An O atom (in CH3AlClO3; bonded to O and Al; accepting an H bond from O) of the adsorbed product of the step O-AlMeCl* + O3 → O-AlCl(OOOMe)* (earlier: AlMe2Cl monomer binds at O-H and loses Me as CH4) on hydroxyl-terminated α-Al2O3(0001) at a bridging OH coverage of 15.3 nm⁻² (surface coverage 0.73 nm⁻²) was studied in r2SCAN ΔSCF on r2SCAN+rVV10 geometries (remark: its lab check passed, but had no case like this; the product may have lower forms; less sure, as electrons probably drifted into a level that the hole pulls down), where its core-level O 1s binding energy (from the vacuum level of the adsorbate-free surface, calibrated to one measured line) equals 536.10 eV, its core-level O 1s binding-energy shift (relative to the substrate's own line) equals 1.86 eV and its final-state (screening) part of the O 1s shift (relative to the substrate's own line) equals 0.14 eV.

Within HSE06 ΔSCF on r2SCAN+rVV10 geometries, an O atom (bonded to Mo) of intact adsorbed MoOCl4 on clean monoclinic HfO2(-111) surface (surface coverage 0.76 nm⁻²) (remark: its lab check passed, but had no case like this; less sure, as electrons probably drifted into a level that the hole pulls down) is found to have a core-level O 1s binding energy (from the vacuum level of the adsorbate-free surface, calibrated to one measured line) of 536.97 eV and a core-level O 1s binding-energy shift (relative to the substrate's own line) of 1.48 eV.

An O atom (in a molecule with no bond to the surface; bonded to H and C; accepting 2 H bonds from O, donating an H bond to O) of intact adsorbed tBuOH on OH-terminated α-cristobalite SiO2(101) bearing 4.9 single Si–OH groups per square nanometer (surface coverage 0.61 nm⁻²) was studied in HSE06 ΔSCF on r2SCAN+rVV10 geometries (remark: its lab check passed, but had no case like this), where its core-level O 1s binding energy (from the vacuum level of the adsorbate-free surface, calibrated to one measured line) equals 538.44 eV and its core-level O 1s binding-energy shift (relative to the substrate's own line) equals 0.49 eV.